Computed values

Pca2₁ Hf0.5Zr0.5O2 with 6.25% Ge on the cation sites, (001) film, biaxial strain ε = -1%, one Hf15Zr15Ge2O64 quasirandom cell, lowest-lying unconstrained +P to −P path found, 32 f.u.
functional: HSE06 on r2SCAN+rVV10 geometries
theoretical bandgap energy (at the transition state): 5.7 eV

polar Pca2₁ phase of Hf0.5Zr0.5O2 with 3.12 cat.% Ca and compensating vacancies on 1.56% of O sites, (111) epitaxial film, biaxial strain of -2%, alloy modelled by one Zr16Hf15CaO63 SQS, spatially uniform switching where the spacer layers turn polar and the polar layers turn into spacers
functional: HSE06 on r2SCAN+rVV10 geometries
remark: not checked against measurements
energy barrier to polarisation reversal, ΔE_b: 38.4 meV per formula unit

monoclinic hafnium(IV) oxide, Ti_Hf–F_O center, energetically preferred configuration in each charge state
functional: HSE06 hybrid DFT
remark: the supercell may bias an open shell's anisotropy; not checked against measurements
ε(0/-1) − E_VBM at ΔV/V = -1.5% (hydrostatic): 5.018 eV
ε(0/-1) − E_VBM at ΔV/V = +1.5% (hydrostatic): 4.838 eV
(0/-1) charge transition level above the VBM at -2% biaxial strain in the (001) plane: 5.094 eV
(0/-1) charge transition level above the VBM at +2% biaxial strain in the (001) plane: 4.767 eV
(0/-1) charge transition level above the VBM at -1% strain under uniaxial stress along [100]: 4.980 eV
(0/-1) charge transition level above the VBM at +1% strain under uniaxial stress along [100]: 4.859 eV

diamond cubic elemental silicon, v_Si–Te_Si center, charge -1, spin 1/2, about Cs symmetry, nucleus: Si with 3 Si at 2.35 to 2.36 Å and 1 Te at 2.62 Å, 4.52 Å from the atom with the most spin, mean of 2 alike
functional: DD-PBE0 on HSE06 geometries
remark: the isotropic part lacks core polarization
isotropic HFCC of ²⁹Si: -9.67 MHz
axial spin-dipolar term b of the ²⁹Si A-tensor (A∥ = a_iso + 2b): -3.18 MHz

non-crystalline In–Ga–Zn oxide with [In]:[Ga]:[Zn] = 4:2:3, O atom (bonded to 3 In and 1 Zn; 3.00 Å from the defect) at an O vacancy (charge 0; the missing O was bonded to 1 In, 1 Ga and 1 Zn; nearest metals Ga at 1.5 Å, In at 1.7 Å, Zn at 2.3 Å, In at 3.2 Å and Zn at 3.4 Å)
functional: r2SCAN meta-GGA
remark: such values missed their lab check; a learned potential made the glass
nuclear quadrupole coupling constant C_Q of ¹⁷O: 1.05 MHz
quadrupolar asymmetry parameter η_Q: 0.48

Si• with Ge, O and Si back bonds near the interface of HfO2/SiO2 on Si0.75Ge0.25(001) coherently strained to Si, 0.6 Å from interface 1 into the Si0.75Ge0.25, whose upper (001) face abuts SiO2
functional: HSE06 hybrid DFT
remark: one site in one model
net spin magnetic moment in charge state +1: 0.00 μB
shortest interatomic distance from the Si atom to a bonded neighbour, O, charge state +1: 1.608 Å
q_IAO(Si), charge state +1: 0.85 e

an As dangling bond (backed by two Ga) near the interface of Al2O3 on As-terminated GaAs(001), 0.7 Å into the GaAs from interface 1, the upper As-terminated (001) face of GaAs against Al2O3, total charge 0, reaction: As-H → bare As + H in a nearby bond
functional: r2SCAN + harmonic transition-state theory
remark: one path at one site in one model; the bonds that change differ from those named; only H's modes are counted; no tunnelling; not checked against measurements
forward H/D kinetic isotope effect at 125 °C: 2.4
forward H/D kinetic isotope effect at 400 °C: 1.8
k_H/k_D for the reverse reaction at 125 °C: 2.6
k_H/k_D for the reverse reaction at 400 °C: 1.9

zinc-blende Si0.5Ge0.5 in F-43m, Au_i, ordered phase of the alloy, lowest-energy point on the hopping path
functional: DFT (PBEsol)
remark: a rival form or path lies close; not checked against measurements
defect relaxation volume in charge state -1 at E_F = E_VBM: 17.2 Å3
relaxation volume ΔV_rel of the -1 charge state, Fermi energy at the conduction band edge: 20.3 Å3

first intermediate in the aqueous cleavage of the Ge-Si bond of GeH2(OH)-SiH3 (a cluster model of SiGe) by F⁻, 3 further explicit waters, etchant at 1 mol/L, associative path; at this point: adduct
functional: ωB97M-V/SMD//B3LYP-D4
Wiberg bond index of the Ge–Si bond to the leaving group: 0.97
IAO charge on the central Ge atom: 0.67 e
IAO atomic charge on the departing Si atom: 0.40 e
Ge-F Wiberg bond order (new bond): 0.24

amorphous gallium-zinc oxide (1:5 Ga:Zn), O atom (bonded to 4 Zn; 3.00 Å from the defect) at an O vacancy (charge 0; the missing O was bonded to 4 Zn; nearest metals Zn at 1.5 Å, Zn at 1.7 Å, Zn at 2.0 Å, Zn at 2.1 Å and Zn at 2.8 Å)
functional: LAK on r2SCAN geometries
remark: such values missed their lab check; a learned potential made the glass
nuclear quadrupole coupling constant C_Q of ¹⁷O: 2.20 MHz

C_Si near the interface of SiO2 with the polar (0001) and (000-1) faces of 4H-SiC, in 4H-SiC, 1.4 Å from C-face SiO2/4H-SiC(000-1) interface 2, site coordinated by 4 C
functional: HSE06 hybrid DFT
remark: one site in one model
net spin magnetic moment in charge state +1: 1 μB
d_min of the C atom (bond to C, q = +1): 1.518 Å
q_IAO(C), charge state +1: 0.18 e
maximum on-site spin moment from Hirshfeld partitioning, on C, charge state +1: 0.43 μB

Mo(110) (bare) against a-Si3N4 terminated by NH2 at 4.3 per nm² and NH at 4.3 per nm², initial uptake of tricarbonyl(cycloheptatriene)molybdenum after the inhibitor ethanol (100 Pa; a layer with a one-molecule gap in each cell wherever it stays), at 10 Pa precursor
functional: transition-state theory on optB88-vdW//r2SCAN+rVV10 (no better than guessing on published processes)
remark: r2SCAN+rVV10 missed its lab check on sticking probabilities; first steps on ideal surfaces, not a film's selectivity; one patch of a glass that a learned potential made; the slab has a lower form; this approach missed its lab check on selectivity; uptake on Mo(110) is rough; uptake on Si3N4 is rough
orders of magnitude by which uptake on Mo(110) is faster than on Si3N4 at 150 °C: -2.0
orders of magnitude by which uptake on Mo(110) is faster than on Si3N4 at 250 °C: -2.1
orders of magnitude by which uptake on Mo(110) is faster than on Si3N4 at 350 °C: -2.1

diamond-cubic germanium, H_i, energetically preferred configuration in each charge state
functional: r2SCAN meta-GGA
defect relaxation volume in charge state +1 at E_F = E_VBM: 12.8 Å3
relaxation volume ΔV_rel of the +1 charge state, Fermi energy at the conduction band edge: 20.2 Å3
slope of defect formation energy vs. (001) biaxial tensile strain, charge state +1, Fermi level at VBM: -74 meV/%
minimum ∂E_form/∂ε over orientations, uniaxial tension along [110] with lateral relaxation, charge state +1, Fermi level at E_v: -51 meV/%
max ∂E_form/∂ε for [110] uniaxial stress, tension positive, maximum taken over orientations, charge state q = +1, ε_F = VBM: -22 meV/%

gaseous NiCl2(SMe2)
functional: ωB97M(2)//PBE0-D3(BJ)
E_BS(M_S = 0) − E(S = 1): 17.1 kJ/mol

neutral Cl atom interacting with a neutral K atom in vacuum, spin-polarized (unrestricted), lowest state found
functional: scalar-relativistic ωB97M-V
remark: unlike r2SCAN's
twice the total spin projection (2S_z) at 0.25 Å: 2
twice the total spin projection (2S_z) at 1 Å: 0.00

single MoS2 sheet, recoil ejection of S from the surface, kick 50° from the outward normal at a random open azimuth to the S atom, which has 3 S-Mo bonds to the surface and is outermost, 1.40 nm² cell at 0 K
functional: r2SCAN meta-GGA
mean length of its S-Mo bonds to the surface (before the kick): 2.40 Å
QTAIM charge of the kicked S atom prior to the kick: -0.57 e
average net atomic charge (Bader) per Mo atom bonded to it before the recoil is applied: 1.13 e

CaNiIn2 in Cmcm, r²SCAN geometry, a < c < b setting
functional: DFT (PBEsol)
average carrier speed at the Fermi level: 6.16 ×10⁵ m/s

PdSi (palladium monosilicide) in Pnma, Si_Pd-V_Pd pair
functional: PBEsol + transition-state theory with r2SCAN vibrations
remark: the same calculation in r2SCAN missed its lab check on diffusion in compounds; a lower path may exist
log₁₀ of the defect's own diffusivity parallel to a (cm²/s, not multiplied by defect concentration) at 300 °C: -20.7

atomic F adsorbed on bare Mo(110), coverage 0.89 per nm²
functional: rev-vdW-DF2
shortest bond from adsorbate F to surface Mo: 2.14 Å

low-density amorphous structure of InGaZnO4 at 4.75 grams per cubic centimetre, 11 O atoms (those within 4 Å of the defect) at an O vacancy holding one H (charge +1; as H on metal; the missing O was bonded to 1 Ga and 2 Zn; nearest metals Ga at 1.8 Å, Zn at 2.1 Å, Zn at 2.8 Å, In at 3.1 Å and Ga at 3.7 Å)
functional: r2SCAN meta-GGA
remark: not checked against measurements; a learned potential made the glass; without the cell's charged background, about 0.2 eV higher per unit of positive charge
mean initial-state chemical shift in O 1s binding energy with respect to the same sites in the defect-free host: 0.21 eV

h-boron nitride, Si_N
functional: r2SCAN+rVV10
number of unpaired electrons in the +3 charge state: 0.0
number of unpaired electrons in the +1 charge state: 0.0
number of unpaired electrons in the 0 charge state: 1
number of unpaired electrons in the -1 charge state: 0.0

NaCl-type zirconium monophosphide, (001) single crystal, transport along [110], fully diffuse surface scattering (p = 0)
functional: r2SCAN + a Boltzmann size-effect model
remark: not checked against measurements; its bulk resistivity comes from a calculation that missed its lab check
square-wire resistivity at 295 K and 5 nm linewidth: 46.8 micro-ohm cm
square-wire resistivity at 295 K and 10 nm linewidth: 36.6 micro-ohm cm
square-wire resistivity at 295 K and 20 nm linewidth: 31.9 micro-ohm cm

non-crystalline In–Ga–Zn oxide with [In]:[Ga]:[Zn] = 10:1:1, nearest metal to an H on metal at interstitial H (charge -1)
functional: r2SCAN ΔSCF
remark: not checked against measurements; a learned potential made the glass; without the cell's charged background, about 0.2 eV higher per unit of positive charge; some sites include a lasting rearrangement of the glass; most sites probably have a lower form
In 3d core-level shift (CLS) averaged over 14 In sites and referenced to the mean In binding energy in the defect-free film: -0.12 eV
minimum In 3d core-level binding-energy shift over 14 In sites (relative to the In mean in the defect-free film): -0.57 eV
XPS binding-energy shift of In 3d from the indium average in the defect-free film (highest value among 14 sites where the probed atom is In): 0.20 eV
In 3d core-level shift (CLS) from the mean In 3d binding energy of the defect-free film, averaged over the 4 sites with 4 O and 1 H nearest neighbours: 0.04 eV
In 3d core-level shift (CLS) from the mean In 3d binding energy of the defect-free film, averaged over the 10 sites with 5 O and 1 H nearest neighbours: -0.19 eV

an isolated pair of neutral Ar and Bi atoms, lowest electronic state found, classical scattering by the repulsive part of the potential, by centre-of-mass energy
functional: scalar-relativistic LDA
remark: not checked against measurements
σ_MT(E = 100 eV): 5.00 Å²
σ_MT(E = 300 eV): 3.01 Å²
σ_MT(E = 1000 eV): 1.58 Å²
σ_MT(E = 3000 eV): 0.807 Å²